With DD-PBE0, we obtain for a single H trapped at an O vacancy in amorphous Sn–Zn–O with an Sn:Zn cation ratio of 2:1 (remark: a learned potential made the glass; not checked against measurements; some of its traps are shallow in r2SCAN, and may ionise in a larger cell; at some sites another trap is over 1 eV lower) a site-to-site variation (standard deviation) of the +1/-1 defect level of 0.32 eV and a σ of ε(+1/-1) over sites, after any downhill hop at each charge of 0.35 eV.
With DFT-HSE06, we obtain for interstitial O in a stack of monoclinic HfO2(010) sandwiched between Mo(110) electrodes (3.5 Å from the electrode's outer plane at interface 1, in the monoclinic HfO2, 9.4×10¹³ per cm²) (remark: one site in one model; the defect moves or rebonds away from this site; only its sign was checked against measurements) an electron barrier shift (positive for an increase in effective work function) of 0.07 eV.